Computed values

Formula & Space group & Method & Lowest optical phonon at the zone centre (negative if imaginary) [cm⁻¹] \\
\hline
CoNiCu4 & P3m1 & PET-OMat-S (machine-learned potential) & 58.58 \\
Hf₂Co₂Zn & Immm, orthorhombic & PBEsol & 127.6 \\
LaGa₂Ge₂ & P3̄m1, trigonal & PBEsol & 73.70 \\
TiPdNiSn & F4̄3m, cubic & PBEsol & 88.01 \\